Calculated properties

r²SCAN gives V5Zn2Al in I4/mmm a density of states within about 0.2 eV of the Fermi level of 0.796 states/eV per atom.

PBEsol+SOC predicts that Cu3Au-type VIr3 has a density of states within about 0.2 eV of the Fermi level of 0.593 states/eV per atom.